Computed values

Within LAK on r2SCAN geometries, a Zn atom (neighbours O at 1.85, 1.90 and 2.06 Å; nearest metal Ga at 2.97 Å; 6.06 Å from the defect) at an O vacancy (charge +1; the missing O was bonded to 2 In and 1 Ga; nearest metals In at 2.4 Å, In at 2.5 Å, Ga at 3.1 Å, Ga at 3.1 Å and In at 3.5 Å) in InGaZnO$_4$ (amorphous, low density, 5.24 g/cm³) (remark: not checked against measurements; a learned potential made the glass; the isotropic part lacks core polarization; this form is never the stable one in HSE06) is found to have an isotropic ⁶⁷Zn hyperfine coupling of 65.9 MHz, a principal ⁶⁷Zn hyperfine value (smallest in size) of 56.3 MHz, a principal ⁶⁷Zn hyperfine value (middle in size) of 62.2 MHz and a principal ⁶⁷Zn hyperfine value (largest in size) of 79.2 MHz.